ωB97M-V/C-PCM//B3LYP-D4 run on HF-induced splitting of Ge(OH)3-OGe(OH)3 (GeO2 model cluster) at its Ge–O bond under aqueous conditions, associative pathway, 3 additional explicit waters, etchant concentration 1 mol/L (remark: this method missed its lab check; in ωB97M-V/SMD it lies below a neighboring minimum, so is no barrier from that side) finished: relative free energy of the second transition structure (H transfer) at 25 °C, with the sum of the isolated reactants set to zero = 9.3 kJ/mol